Calculated properties

PBEsol+DMFT at 600 K, paramagnetic run on AlFeO₃PSr₂ (P4/nmm, #129), double counting: following, kelvin: 600 finished: paramagnet's gap by DMFT = 0.0 eV, mass enhancement by DMFT = 1.88, electronic heat capacity coefficient γ by DMFT, per formula unit = 7.8 mJ/(mol K²), paramagnet's largest lasting local moment along one axis by DMFT = 0.68 μB, largest instantaneous local moment along one axis by DMFT = 1.94 μB
PBEsol+DMFT at 600 K with a fixed double counting, paramagnetic run on CsCl-type MnRh, double counting: fixed, kelvin: 600 finished: paramagnet's gap by DMFT = 0.0 eV, paramagnet's largest lasting local moment along one axis by DMFT = 3.80 μB, largest instantaneous local moment along one axis by DMFT = 3.94 μB
r2SCAN+DMFT at 600 K with a fixed double counting, paramagnetic run on Ti₃Mn intermetallic (Fm3̄m, #225), double counting: fixed, kelvin: 600 finished: paramagnet's gap by DMFT = 0.0 eV, mass enhancement by DMFT = 1.32, electronic heat capacity coefficient γ by DMFT, per formula unit = 23.6 mJ/(mol K²)
r2SCAN+DMFT at 600 K, paramagnetic run on orthorhombic CaO₃V (Pnma, #62), double counting: following, kelvin: 600 finished: paramagnet's gap by DMFT = 0.0 eV
PBEsol+DMFT at 600 K, paramagnetic run on magnesium iron oxide Mg₃FeO₄ (C2/m, #12), double counting: following, kelvin: 600 finished: paramagnet's gap by DMFT = 3.6 eV, paramagnet's largest lasting local moment along one axis by DMFT = 3.86 μB, largest instantaneous local moment along one axis by DMFT = 3.88 μB
r2SCAN+DMFT at 600 K, paramagnetic run on BaCr2O4 (Pmmn), double counting: following, kelvin: 600 finished: paramagnet's gap by DMFT = 2.9 eV, paramagnet's largest lasting local moment along one axis by DMFT = 2.90 μB, largest instantaneous local moment along one axis by DMFT = 3.04 μB
r2SCAN+DMFT at 600 K with a fixed double counting, paramagnetic run on Sc₂NiPt intermetallic (Fm3̄m, #225), double counting: fixed, kelvin: 600 finished: paramagnet's gap by DMFT = 0.0 eV, mass enhancement by DMFT = 1.10, electronic heat capacity coefficient γ by DMFT, per formula unit = 6.1 mJ/(mol K²), paramagnet's largest lasting local moment along one axis by DMFT = 0.07 μB, largest instantaneous local moment along one axis by DMFT = 0.97 μB
r2SCAN+DMFT at 600 K, paramagnetic run on 6H-perovskite Ba₃Ir₂NiO₉, double counting: following, kelvin: 600 finished: paramagnet's gap by DMFT = 0.0 eV, paramagnet's largest lasting local moment along one axis by DMFT = 1.80 μB, largest instantaneous local moment along one axis by DMFT = 1.86 μB
r2SCAN+DMFT at 600 K with a fixed double counting, paramagnetic run on L10 NiPt (P4/mmm, #123), double counting: fixed, kelvin: 600 finished: paramagnet's gap by DMFT = 0.0 eV; vs observed: Pt0.5Ni0.5 (alloy, disordered fcc, Fm-3m): band gap 0 eV (a metal, no gap)
r2SCAN+DMFT at 600 K with a fixed double counting, paramagnetic run on V3MoO6 (R3), double counting: fixed, kelvin: 600 finished: paramagnet's gap by DMFT = 0.0 eV, largest instantaneous local moment along one axis by DMFT = 2.27 μB